When calcium iridium silicide (Ca2IrSi2) in C2/m is calculated with r²SCAN, the B0 is 73 GPa.

We ran r²SCAN on intermetallic Nb5V2Mo4 in C2/m and found that its B0 is 207 GPa.

When Cr3FeIr12 in P4/mmm is calculated with r²SCAN, the B0 is 309 GPa.

We ran r²SCAN on intermetallic CrRu3Ga2 in P4/mmm and found that its B0 is 228 GPa.

We ran r2SCAN+rVV10 on rubidium vanadium sulfide (Rb3VS4) in Pnma and found that its B0 is 21 GPa.

When lanthanum bismuth telluride (LaBiTe) in Pnma is calculated with r2SCAN+rVV10, the B0 is 55 GPa.

When Ba3In2O4S2 in I4/mmm is calculated with r²SCAN, the B0 is 74 GPa.

We ran r²SCAN on Ti6MnCu in I4/mmm and found that its B0 is 116 GPa.

When ytterbium rhodium arsenide (YbRh6As4) in P-6m2 is calculated with r²SCAN, the B0 is 190 GPa.

We ran r²SCAN on CuRhS2 in R3m and found that its B0 is 120 GPa.

When yttrium rhodium gallium silicide (Y2Rh3GaSi4) in P-4m2 is calculated with r²SCAN, the B0 is 149 GPa.

When strontium iridium gold nitride (Sr2IrAuN) in P4/mmm is calculated with r²SCAN, the B0 is 80 GPa.